Calculated properties

r2SCAN gives VPO5 (P4/nmm) (started as P4/n) a C33 of 35.43 GPa, a C44 of 23.84 GPa, an E − E(P4/nmm) of 0.00 meV atom⁻¹, a VRH Poisson's ratio of 0.231, a polycrystalline longitudinal sound velocity of 6.231 km/s and a transverse sound velocity vt of the polycrystalline aggregate of 3.685 km/s.

r2SCAN predicts that tetragonal Ta5Ti2W (P-4m2) has a C33 of 284.3 GPa, a C44 of 51.86 GPa, a VRH Poisson's ratio of 0.361, a polycrystalline longitudinal sound velocity of 4.457 km/s, a transverse sound velocity vt of the polycrystalline aggregate of 2.081 km/s and a θD from elastic constants of 267.8 K.

PBEsol predicts that Z-phase CrNTa (P4/nmm) has a C33 of 551.5 GPa, a C44 of 136.1 GPa, a VRH Poisson's ratio of 0.259, a polycrystalline longitudinal sound velocity of 6.755 km/s, a transverse sound velocity vt of the polycrystalline aggregate of 3.851 km/s and a θD from elastic constants of 575.0 K.

HSE12s gives RhAgIr6 (P4/mmm) a C33 of 491.7 GPa, a C44 of 181.6 GPa, a VRH Poisson's ratio of 0.296, a polycrystalline longitudinal sound velocity of 5.204 km/s, a transverse sound velocity vt of the polycrystalline aggregate of 2.803 km/s and a θD from elastic constants of 385.2 K.

HSE06 gives hexagonal AgAlZr (P-62m) a C33 of 179.2 GPa, a C44 of 78.58 GPa, a VRH Poisson's ratio of 0.277, a polycrystalline longitudinal sound velocity of 5.507 km/s, a transverse sound velocity vt of the polycrystalline aggregate of 3.061 km/s and a θD from elastic constants of 382.2 K.

vdW-DF-cx predicts that tetragonal CLaOs2Zn2 (P4/mmm) has a C33 of 271.9 GPa, a C44 of 80.19 GPa, a VRH Poisson's ratio of 0.265, a polycrystalline longitudinal sound velocity of 5.243 km/s, a transverse sound velocity vt of the polycrystalline aggregate of 2.965 km/s and a θD from elastic constants of 392.3 K.

HSE06 gives SrCu2SnSb2 (P-3m1) a C33 of 55.86 GPa, a C44 of 28.67 GPa, a VRH Poisson's ratio of 0.283, a polycrystalline longitudinal sound velocity of 3.702 km/s, a transverse sound velocity vt of the polycrystalline aggregate of 2.036 km/s and a θD from elastic constants of 231.2 K.

r2SCAN gives tetragonal AlAsIn2P2 (I4/mmm) a C33 of 166.4 GPa, a C44 of 32.51 GPa, a VRH Poisson's ratio of 0.285, a polycrystalline longitudinal sound velocity of 5.130 km/s, a transverse sound velocity vt of the polycrystalline aggregate of 2.813 km/s and a θD from elastic constants of 344.5 K.

r2SCAN gives rhombohedral CdIr2Sc4 (R-3m) a C33 of 161.7 GPa, a C44 of 46.47 GPa, a VRH Poisson's ratio of 0.367, a polycrystalline longitudinal sound velocity of 4.440 km/s, a transverse sound velocity vt of the polycrystalline aggregate of 2.034 km/s and a θD from elastic constants of 252.4 K.

PBEsol predicts that tetragonal Hf4Mn5W (P4/mmm) has a C33 of 341.7 GPa, a C44 of 63.15 GPa, a VRH Poisson's ratio of 0.316, a polycrystalline longitudinal sound velocity of 4.784 km/s, a transverse sound velocity vt of the polycrystalline aggregate of 2.484 km/s and a θD from elastic constants of 337.8 K.

HSE06 predicts that tetragonal PPt5Sc (P4/mmm) has a C33 of 385.4 GPa, a C44 of 57.19 GPa, a VRH Poisson's ratio of 0.341, a polycrystalline longitudinal sound velocity of 4.570 km/s, a transverse sound velocity vt of the polycrystalline aggregate of 2.243 km/s and a θD from elastic constants of 301.4 K.

r2SCAN gives hexagonal SnTi2 (P63/mmc) a C33 of 263.9 GPa, a C44 of 56.98 GPa, a VRH Poisson's ratio of 0.269, a polycrystalline longitudinal sound velocity of 5.699 km/s, a transverse sound velocity vt of the polycrystalline aggregate of 3.203 km/s and a θD from elastic constants of 403.8 K.